DFT results

At the a learned potential (on structures that it relaxed and DFT didn't) level, BaZnO₂ [P3₁21] (ion: H, by: interstitial, directions: 1) shows a MLFF-predicted migration energy E_m of H_i along the easiest route of 0.614 eV.
At the a learned potential (on structures that it relaxed and DFT didn't) level, BaCr₂O₄ [Pmmn] (ion: H, by: interstitial, directions: 1) shows a MLFF-predicted migration energy E_m of H_i along the easiest route of 0.674 eV.